* Bi3Ba4LiO12 (space group Im-3m, no. 229), uniaxial strain ∥ [111]: +1%: DFT-r2SCAN atomic volume 15.5 Å3/atom
* GaRuCl6 (space group R-3, no. 148), +1.5% (0001) biaxial strain: CHGNet 0.3.0 (machine-learned potential) strain energy per atom 0.553 meV/atom, average in-plane stress (tensile positive) 0.274 GPa
* C4H8N2S2 (space group C2/c, no. 15): r²SCAN+rVV10+SOC heat of formation -0.01 eV per atom
* NaTaF6 (space group Fm-3m), +1% biaxial strain in the (111) plane: DFT-PBEsol calculated bandgap 6.49 eV
* Be3MgSe4 (space group P-43m, no. 215): B1WC atomic volume 18.9 Å3/atom
* InAgSeTe (space group R3m, no. 160), -1.2% (0001) biaxial strain: TM density of electronic states g(E) within roughly 0.2 eV on either side of the Fermi level 0.259 states/eV per atom, avg. Fermi velocity vF 3.318 10⁵ m/s, strain energy per atom 1.873 meV/atom, average in-plane stress (tensile positive) -0.644 GPa
* Ti6CuP2 (space group P-62m): DFT-r2SCAN compression modulus 155 GPa
* SnTe2 (space group Pa-3, no. 205), +1.5% (111) biaxial strain: DFT-PBEsol atomic volume 34.9 Å3/atom